## amorphous InGaZnO4, O atom (bonded to 1 In and 2 Ga; 3.26 Å from the defect) at an O vacancy holding one H (charge +1; as H on metal; the missing O was bonded to 2 In and 2 Zn; nearest metals Zn at 1.9 Å, In at 2.0 Å, In at 2.4 Å, Zn at 2.5 Å and Zn at 3.8 Å)
r²SCAN results
remark: such values missed their lab check; a learned potential made the glass
NQCC C_Q for ¹⁷O: 4.75 MHz
asymmetry parameter η of the electric field gradient tensor: 0.34

## MFM capacitor at 0 V (ferroelectric: Pca21 HfO2 (111), both electrodes: Ir (111)), 6 cation layers, mismatch taken up by straining the fcc Ir, abrupt interfaces, no domain walls, P = 0 taken at cubic fluorite
PBEsol with a finer k-mesh on r2SCAN+rVV10 geometries results
remark: the same calculation in HSE06 missed its lab check
electron SBH at the interface on the tail side of the polarization vector: 2.13 eV
electron barrier Φ_e at the interface with positive bound polarization charge: 2.26 eV
hole injection barrier at the electrode from which the polarization points away: 2.22 eV
hole SBH at the interface on the head side of the polarization vector: 2.09 eV

## conversion of the ring substituent C(C)(CH) to C(C)2 in adsorbed cyclo[C(C(C)(CH))CCC(CH3)(O)CHCH] by O*, with formation of OH*, on Ru(10-11)
r2SCAN+rVV10//rev-vdW-DF2 results
remark: the same calculation in rev-vdW-DF2 missed its lab check
energy barrier measured from the isolated adsorbed reactants: 1.98 eV

## reaction SeCl(g) + e⁻ → Se⁺(g) + Cl⁻(g) + e⁻
r2SCAN-D4//ωB97X-D3(BJ) results
remark: not checked against measurements
thermodynamic threshold (T = 0 K): 9.06 eV

## N in the symmetric tilt Σ3(112)/[1-10] GB of fcc Ir, one impurity atom per 0.72 nm²
r²SCAN results
remark: this method missed its lab check
impurity segregation energy at the preferred site with respect to an interstitial position in bulk Ir (negative = exothermic): -0.65 eV

## aluminum interstitial in amorphous Ta50Si20N30, inserted into the largest voids, then relaxed, average over sites
PBEsol on r2SCAN geometries results
remark: the same calculation in r2SCAN missed its lab check; a learned potential made the glass; other atoms move most in some hops; single hops understate the barrier to diffusion
min E_m (single hop): 1.39 eV
solution energy at the saddle point of the lowest-barrier hop, relative to bulk Al: 2.00 eV

## gas-phase reaction of RhCl(PF3)2 with NH3 giving the oxidative-addition product RhH(NH2)Cl(PF3)2
ωB97X-D3(BJ) results
entropy of reaction at 298 K and 1 bar: -152.4 J/(mol K)
ΔZPVE from reactants to products: 1.5 kJ mol⁻¹

## gas-phase reaction cyclo[CH(SiH3)CHCHCHCH] → cyclo[C(SiH3)CHCHCHCH] + H
a collision-limit estimate on r2SCAN-D4//PBE0-D3(BJ) with Lindemann falloff results
remark: not checked against measurements
log10 of the upper-bound first-order rate constant (s⁻¹) at 300 °C under 100 Pa of N2: -13.0